Computed values

We ran PBEsol (partly with r2SCAN force constants) + T-matrix and Boltzmann transport on Au on Mg's site in MgO [Fm-3m] (charge -1, no free-carrier scattering, 1e20 defects/cm³, 300 K, relaxation-time approximation) (remark: the same calculation in r2SCAN missed its lab check on dopants that give free carriers; the defect's scattering is probably a little low; may not be converged in the phonon mesh) and found that its frequency below which phonons contribute 50% of κ_L is 6.7 THz and its mean free path below which phonons carry 50% of the heat is 22 nm.
When the reaction Ir(EtCp)(cod)* → Ir(cod)* + (EtCp)* on Ir(111) precovered with 1.2 (EtCp) per nm² (1.61 nm² cell, cod: 1,5-cyclooctadiene) is calculated with optB88-vdW//rev-vdW-DF2 (remark: the same calculation in rev-vdW-DF2 missed its lab check on clean surfaces' barriers; the barrier may be too high, as the path starts above the reactants' lowest state; the saddle is mainly another motion than the bond's breaking; it binds differently on the clean surface; the clean surface's value is doubtful), the change in apparent activation energy relative to the clean surface, both measured from the gas phase is 0.26 eV.
We ran PBEsol (partly with r2SCAN force constants) + T-matrix and Boltzmann transport on a substitutional Gd impurity at the Ga site (GdGa) in wurtzite GaN (neutral, 1e20 defects/cm³, averaged over directions) (remark: the same calculation in r2SCAN missed its lab check; from a small supercell, whose images affect the defect strongly) and found that its κ_L (300 K, defect mass perturbation only) is 124 W m-1 K-1 and its κ_lat at 300 K with the defect modeled as a pure force-constant perturbation is 123 W m-1 K-1.
When monoclinic CoSb2 [P21/c] (r2SCAN structure, axes b < a < c) is calculated with r²SCAN, the ρλ product (constant mean free path, from the direction-averaged conductivity) is 139 ×10⁻¹⁶ Ω m².
We ran r²SCAN on W on Al's site in B2 RuAl [Pm-3m] (remark: not checked against measurements) and found that its principal value of the isotropic elastic dipole tensor, P (positive = expansive) is 4.7 eV.
We ran r2SCAN+rVV10//rev-vdW-DF2 on the reaction chain-C6* → 2 CCC* on Al-terminated θ-CuAl2(001) (chain-C6: a chain of bare carbon atoms) (remark: not checked against measurements; the surface itself rearranges) and found that its reaction energy with each species adsorbed separately is 0.42 eV.
We ran DFT-LDA on antipolar orthorhombic (Pbca) HfO2 with Cd on 6.25% of the cation sites and compensating vacancies on 3.12% of the O sites (stress-free, one quasi-random Hf30Cd2O62 cell) (remark: not checked against measurements) and found that its energy referenced to the polar Pca21 structure is -21.0 meV per formula unit.
We ran ωB97M-V//r2SCAN+rVV10 on N2 adsorbed on hydroxylated α-Al2O3(0001), with 15.3 bridging OH per nm² (coverage 0.73 per nm², intact) (remark: not checked against measurements) and found that its binding energy to the surface (negative if bound) is -0.15 eV.
We ran r²SCAN on V_CoV_Si in CoSi [P213, no. 198] (remark: not checked against measurements; a lower path may exist; uses lower magnetic states in which it wasn't relaxed) and found that its activation volume for migration is 0.6 Å^3, its attempt frequency from Vineyard theory is 4.2 THz and its absolute value of the saddle-point imaginary phonon frequency is 3.3 THz.
We ran r2SCAN+rVV10 on the reaction Ru(PhEt)(Et-chd) → Ru(PhEt)* + Et-chd (Ru(PhEt)(Et-chd) = (1-ethyl-1,4-cyclohexadiene)(ethylbenzene)ruthenium) on β-Si3N4(0001) with 6.0 OH and 6.0 NH per nm² (1.50 nm² cell) (remark: not checked against measurements; the slab has a lower form) and found that its ΔE_rxn (separated reactants → separated products) is 2.24 eV.
We ran LC-ωPBE-D3(BJ)/SMD//B3LYP-D4 with no outer waters and a literature proton hydration energy on the loss of H⁺ from the CH6N⁺ cation to give neutral CH5N in water (ligand, in any protonation state: methylamine) (remark: the same calculation in ωB97M-V/SMD missed its lab check; the method's mean absolute error on like measurements is 3.8 log units) and found that its pK_a at 25 °C is 10.7.
We ran r2SCAN+rVV10 on an isolated slab with 12 metal-atom layers built from bulk ferroelectric Pca21 HfO2 in the (001) orientation (polar axis c, with 1 × (OH⁻ added on the positive face and H⁺ added on the negative face) per 26 Å² cell) (remark: not checked against measurements; sensitive to the arrangement of H; the k-mesh can miss a band edge) and found that its surface ionization energy at the positive end of the polarization is 7.03 eV, its VBM depth below the vacuum level of the negative polar face is 6.38 eV, its electron affinity (EA) on the face with positive polarisation charge is 3.07 eV, its E_vac − E_CBM at the negative polar face is 2.42 eV and its calculated electronic band gap (counting any surface states) is 3.96 eV.
We ran a collision-limit estimate on ωB97M-V//PBE0-D3(BJ) on the gas-phase reaction ZrCp2(NMe2)2 → ZrCp2(NMe2) + NMe2 (remark: not checked against measurements) and found that its log₁₀ of the upper-bound high-pressure-limit rate coefficient in s⁻¹ at 200 °C is -11.1, its log₁₀ of the upper-bound high-pressure-limit rate coefficient in s⁻¹ at 300 °C is -5.7 and its log₁₀ of the upper-bound high-pressure-limit rate coefficient in s⁻¹ at 400 °C is -1.9.
When interstitial F in Mo [Im-3m] (under 1 bar each of HF and H2, if no compound forms) is calculated with PBEsol on rescaled r2SCAN geometries (remark: not checked against measurements), the log₁₀ c_eq (dissolved F atoms per host atom, T = 100 °C) is -64.2, the log₁₀ c_eq (dissolved F atoms per host atom, T = 400 °C) is -37.5 and the log₁₀ c_eq (dissolved F atoms per host atom, T = 800 °C) is -25.0.
We ran r2SCAN with semicore states on a Zn atom (bonded to 4 O at 1.87 to 2.11 Å) in amorphous InGaZnO4 (defect-free, quenched sample 8) (remark: such values missed their lab check; a learned potential made the glass; the sign means little, as η is near 1) and found that its C_Q(⁶⁷Zn) is -25.2 MHz.
When the reaction O-H* + MoCl5 → O-MoCl4* + HCl at a full inhibitor layer of pivalic acid (bound by tBuCOOH + OH* → C5H9O2* + H2O; 2.8 per nm²) on amorphous SiO2 with 4.1 OH per nm² (1.45 nm² cell, gas at 10 Pa) is calculated with transition-state theory on r2SCAN+rVV10 (remark: not checked against measurements; one patch of a glass that a learned potential made; the slab has a lower form; with estimated vibrations), the log10 of the frequency factor for reaction of the adsorbed molecule in s⁻¹ at 400 °C is 13.2 and the log10(k/s⁻¹) from the adsorbed state at 400 °C is -0.9.
We ran ωB97X-D3(BJ) on gaseous SiH3(Me-amd)⁺ (doublet, rearranged, cation of: (N,N'-dimethylacetamidinato)silane) and found that its shortest Si–H interatomic distance is 1.480 Å and its shortest Si–N interatomic distance is 1.793 Å.
We ran r2SCAN with semicore states on an O atom (bonded to 2 Ga and 2 Zn at 1.86 to 2.06 Å) in amorphous Ga-Zn-O with Ga:Zn = 2:1 (defect-free, quenched sample 2) (remark: such values missed their lab check; a learned potential made the glass; the sign means little, as η is near 1) and found that its C_Q(¹⁷O) is -2.53 MHz.
We ran transition-state theory on rev-vdW-DF2//r2SCAN+rVV10 on the reaction [C5H4N]* + MoF6 → F* + [C5H4N]MoF5* at a full inhibitor layer of pyridine (bound by pyridine → C5H4N* + ½ H2; 4.7 per nm²) on bare tungsten(110) (1.48 nm² cell, gas at 10 Pa) (remark: not checked against measurements; each molecule is taken to wait as the bound ion; no saddle was found; the adsorbed precursor is ionized, so this holds only at about one per cell; the product can fall back, so it assumes a further step that takes 1 s; the products lie above the transition state; with estimated vibrations) and found that its log10 of net reaction events per site per second at 250 °C, disregarding competing reactions is -12.6, its log10 of net reaction events per site per second at 400 °C, disregarding competing reactions is -10.1 and its log10 of net reaction events per site per second at 550 °C, disregarding competing reactions is -9.7.
When gaseous SiHBr3 (10 Pa in 100 Pa of N2) is calculated with unimolecular rate theory on r2SCAN-D4//PBE0-D3(BJ) (remark: the same calculation in ωB97M-V missed its lab check on main-group rates), the log10 k_uni (k_uni in s⁻¹, summed over all one-step decomposition channels) at 100 °C is -18.7, the log10 k_uni (k_uni in s⁻¹, summed over all one-step decomposition channels) at 200 °C is -11.9, the log10 k_uni (k_uni in s⁻¹, summed over all one-step decomposition channels) at 300 °C is -7.5, the log10 k_uni (k_uni in s⁻¹, summed over all one-step decomposition channels) at 400 °C is -4.5 and the temperature giving a total first-order rate constant of 0.01 s⁻¹ for one-step unimolecular decomposition is 525 °C.
When an antipolar o-Hf0.5Zr0.5O2 (100) film (Pbca, freestanding, 6 cation layers thick) (indexed on a 10.0 × 5.2 × 5.1 Å cell, Hf and Zr in alternate planes, with 3 H2O taken up on each face per 27 Å² cell) is calculated with r2SCAN+rVV10 (remark: not checked against measurements; some molecules are loosely bound and turn easily; sensitive to the arrangement of H), the mean nearest-neighbor cation–anion distance in cation layer 1 from the face with higher E_vac is 2.132 Å, the mean nearest-neighbor cation–anion distance in cation layer 2 from the face with higher E_vac is 2.141 Å, the mean nearest-neighbor cation–anion distance in cation layer 3 from the face with higher E_vac is 2.141 Å, the mean nearest-neighbor cation–anion distance in cation layer 4 from the face with higher E_vac is 2.141 Å, the mean nearest-neighbor cation–anion distance in cation layer 5 from the face with higher E_vac is 2.141 Å and the mean nearest-neighbor cation–anion distance in cation layer 6 from the face with higher E_vac is 2.134 Å.
When wurtzite AlN with a Sc cation site fraction of 16.7% and every dopant column along c fully occupied (stress-free, Al40Sc8N48 cell) is calculated with DFT-LDA, the κ_⊥ (static, perpendicular to c, fixed strain) is 9.01 and the ε_33^S (static) is 11.44.
When interstitial As in zinc-blende GaP [F-43m] is calculated with G0W0@r2SCAN + r2SCAN relaxation energies (remark: a lower state may be missing; not converged with the cell's size; not checked against measurements), the (0/-) CTL above the VBM is 1.46 eV.
When the gas-phase abstraction Rh(cod)Cp + CH3 → Rh(cyclo[CH2CH2CHCHCH2CHCHCH])Cp + CH4 (cod: 1,5-cyclooctadiene) is calculated with PW6B95-D3(BJ)//ωB97X-D3(BJ) (remark: the same calculation in ωB97M-V missed its lab check on transition metals' reaction enthalpies), the enthalpy of reaction at 298 K is -79.3 kJ/mol.
When a single Cu adatom on Al(111) is calculated with transition-state theory on RPBE with r2SCAN+rVV10's prefactor (remark: the same calculation in r2SCAN+rVV10 missed its lab check on barriers; the prefactor is assumed, and may be tenfold off), the per-path rate constant for adatom exchange with a surface atom at 25 °C is 50000 s⁻¹, the per-path rate constant for adatom exchange with a surface atom at 100 °C is 1.8e+06 s⁻¹, the per-path rate constant for adatom exchange with a surface atom at 250 °C is 1e+08 s⁻¹ and the per-path rate constant for adatom exchange with a surface atom at 400 °C is 9.8e+08 s⁻¹.
When the vapor-phase conversion of SiH(CH3)3 and Zn(C2H5)2 into SiH(CH2CH3)(CH3)2 and Zn(C2H5)(CH3) by exchange of ligands is calculated with PBE0-D3(BJ)//ωB97X-D3(BJ) (remark: not checked against measurements), the enthalpy of reaction at 298 K is -8.9 kJ/mol.
We ran ωB97M-V//ωB97X-D3(BJ) on the gas-phase dissociation Zr(MeCp)2⁻ → Zr(MeCp) + MeCp⁻ (remark: not checked against measurements; a ground state's spin is unsure) and found that its dissociation energy at 0 K is 3.53 eV.
We ran rev-vdW-DF2//r2SCAN+rVV10 on bis(cyclopentadienyl)ruthenium adsorbed on clean TiN (100) facet (1.16 nm² cell) (remark: not checked against measurements) and found that its ΔE_ads for the molecularly adsorbed state (negative = stable) is -0.61 eV.
When an O atom (bonded to 2 In and 2 Ga; 2.53 Å from the defect) at interstitial H (charge -1; as H on metal; nearest metals Zn at 1.6 Å, Ga at 1.8 Å, In at 3.1 Å, Ga at 3.2 Å and Ga at 3.2 Å) in amorphous 1:2:1 indium-gallium-zinc oxide is calculated with r²SCAN (remark: such values missed their lab check; a learned potential made the glass; usually not the lowest form at this charge), the C_Q(¹⁷O) is 3.72 MHz and the η (EFG) is 0.78.
We ran transition-state theory on ωB97M-V//r2SCAN+rVV10 with a CCSD(T) cluster correction on the reaction GeH4(g) + H* → GeH3* + H2(g) (exchange with a surface group; the molecule's Ge atom gives one of its own H atoms to the leaving group, and takes the surface's) at a surface Si atom on H-terminated Si0.5Ge0.5(001)-(2×1) at the in-plane lattice parameter of Si (−2.0% strain) (2.36 nm² cell) (remark: not checked against measurements; a lower path may exist; one random arrangement of the alloy) and found that its log10 of the number of barrier crossings per second per free site from the gas at 1 Torr, 400 °C is -9.9, its log10 of the number of barrier crossings per second per free site from the gas at 1 Torr, 600 °C is -6.4, its log10 of the number of barrier crossings per second per free site from the gas at 1 Torr, 800 °C is -4.2, its log10 of the number of barrier crossings per second per free site from the gas at 1 Torr, 1000 °C is -2.6, its log10[k(400 °C)/s⁻¹], starting from the adsorbed state is -2.6 and its log10[k(600 °C)/s⁻¹], starting from the adsorbed state is 1.1.
When the initial complex formed between Ni(PF3)3 and HI in the gas phase before the oxidative-addition step that yields NiHI(PF3)3 (singlet) is calculated with ωB97X-D3(BJ) (ωB97X-V for some structures), the entropy relative to the separated reactants at 298 K and 1 bar is -128.9 J/(mol K).
We ran scalar-relativistic LDA on a single gas-phase pair of neutral C and K atoms (lowest electronic state found, head-on collision, by centre-of-mass energy) (remark: not checked against measurements) and found that its apsis of the collision at 1000 eV is 0.3166 Å and its apsis of the collision at 3000 eV is 0.188 Å.